DFT results

Compound & Case & Theory & Remark & Thermodynamic charge transition level ε(0/-1) referenced to the Si$_{0.5}$Ge$_{0.5}$ valence band maximum [eV] & Thermodynamic charge transition level ε(-1/-2) referenced to the Si$_{0.5}$Ge$_{0.5}$ valence band maximum [eV] \\
\hline
Ge dangling bond (backed by two Si and one Ge) with N in place of the Ge near the interface of SiO2 on relaxed Si0.5Ge0.5(001) & d$_{int}$ = 0.5 Å (in Si$_{0.5}$Ge$_{0.5}$, from interface #2) & HSE06 & one site in one model; one charge is only metastable; this method missed its lab check & 0.94 & 0.96 \\